Calculations on a Ga atom (bonded to 4 O; 3.51 Å from the defect) at interstitial H (charge -1; as H on metal; nearest metals Zn at 1.6 Å, Ga at 2.0 Å, Zn at 3.0 Å, Zn at 3.1 Å and In at 3.2 Å) in InGaZnO₄ in a low-density amorphous state at 5.53 g/cm³ with HSE06 on r2SCAN geometries (remark: such values missed their lab check; a learned potential made the glass; usually not the lowest form at this charge) yield a ⁷¹Ga quadrupole coupling C_Q (eQV_zz/h) of -16.5 MHz.